anatase (TiO2), Y-F pair (Y_Ti–F_O), charge 0, atom: Y with 5 O at 2.12 to 2.23 Å and 1 F at 2.25 Å, part of the defect by HSE06 ΔSCF on r2SCAN geometries (remark: such values missed their lab check, which had only other elements) -> Y 3d core-level binding energy shift relative to substitutional Y on the Ti site in charge state -1 0.53 eV